Crystal	Functional	Remark	Result
I-42m Cu2CdSnTe4(001) on Fm-3m Mg2Ge(110)	r2SCAN+rVV10	-	work of separation 0.81 J/m²; shortest distance across 2.37 Å; interface dipole 0.52 eV
R-3m RbTbSe2(10-14) on F-43m NbRuSb(110)	r2SCAN+rVV10	-	work of separation 0.98 J/m²; shortest distance across 2.61 Å; interface dipole -1.04 eV
F-43m CdTe(100) on P-4m2 HgCdTe2(001) [zincblende (100)]	r2SCAN+rVV10	-	work of separation 0.68 J/m²; shortest distance across 2.82 Å; interface dipole 0.00 eV
Ni₃Sn₄(100)/FeAl₆(001) stack	r2SCAN+rVV10	-	work of separation 2.88 J/m²; shortest distance across 2.32 Å; contact potential 0.15 eV
barium zinc fluoride (010)/silver indium sulfide (110) stack	r2SCAN+rVV10	-	work of separation 0.64 J/m²; shortest distance across 2.22 Å; interface dipole -0.66 eV
Pd₇Se₄(100)/VIr₃(100) stack	r2SCAN+rVV10	-	work of separation 3.86 J/m²; shortest distance across 2.42 Å; contact potential -0.15 eV
C54-structured titanium disilicide (001)–AgMg(110) interface	r2SCAN+rVV10	-	work of separation 1.95 J/m²; work of adhesion (at most twice the metal's surface energy) 1.95 J/m²; contact angle 38 degrees; spacing 2.33 Å
β-MoTe₂(001)/potassium peroxide (111) stack	r2SCAN+rVV10	this method failed a lab check: work of separation	work of separation 0.38 J/m²